First-principles data

Compound; Symmetry; Method; Highest Gamma-point phonon wavenumber of the calculated cell [cm-1]
orthorhombic yttrium orthoaluminate; Imma; r²SCAN; 777.4